Computed values

formula  symmetry  system  functional  remark  formation energy E_f [eV]
Fe2Te3Se  Pm, #6  neutral vacant Se site (VSe), 24-atom cell, from the pure elements  r²SCAN  -  3.24
VSnS3Te  P3m1, #156  neutral S antisite on the Sn site (S_Sn), 24-atom cell, from the pure elements  PET-OMat-S (machine-learned potential)  doubtful: it includes the strain energy of another functional's geometry  2.71
Sc2Cu2Si3  P2_1/m, #11  neutral Cu antisite on the Sc site (CuSc) (9-fold site), 28-atom cell, from the pure elements  r2SCAN+D3(BJ)  -  3.59
Hf6ZrN7  C2/m, #12  neutral H interstitial (H_i), 42-atom cell, from the pure elements  PBEsol  doubtful: it relaxed to a cell whose proportions differ from the given one's by over 8%  1.27
Mo2S3Te  P2/m  neutral Te interstitial, 24-atom cell, from the pure elements  rVV10  doubtful: the cell, or its vacuum, may be too small for this result  2.48
La6UO12  R-3, #148  neutral vacant La site (VLa), 38-atom cell, from the pure elements  r²SCAN  -  13.97
MgCd2HgS4  P3m1  neutral Mg vacancy, 32-atom cell, from the pure elements  PBEsol  -  5.64
InGa5P2As4  Pmm2  neutral Ga-on-As antisite (site 3 of 4), 24-atom cell, from the pure elements  PBEsol  -  1.53